Computed values

According to ωB97X-D3(BJ), the reactant complex (RC) for the ligand-exchange reaction TaHI$_4$ + AlH$_3$ → TaH$_2$I$_3$ + AlH$_2$I in the gas phase (calculated as a singlet) has a d(Ta–I) for the bond broken by the reaction of 2.64 Å, a MBO(Ta–I) for the bond broken during the reaction of 1.29, a d(Al–H) for the bond broken by the reaction of 1.72 Å, a MBO(Al–H) for the bond broken during the reaction of 0.40, a Ta–H distance (bond formed in the reaction) of 1.88 Å and a Mayer bond index of the Ta-H bond that the reaction creates of 0.50.